BeCs4As2 [R-3m]
functional: r2SCAN+D3(BJ)-ATM
conduction-band effective mass: 0.34 mₑ

GaAuZr [F-43m]
functional: DFT (LDA)
conduction-band effective mass: 0.37 mₑ